Computed values

Within r2SCAN on HSE06 geometries, a substitutional nickel atom (NiSi) in c-Si (charge +1, spin 1/2, about C3v symmetry, nucleus: Si with 1 Ni at 2.29 Å and 3 Si at 2.35 to 2.39 Å, 2.29 Å from the atom with the most spin, mean of 3 alike) (remark: sensitive to the k-mesh) is found to have a spin density integrated over the atom's Voronoi cell of 0.031 electrons.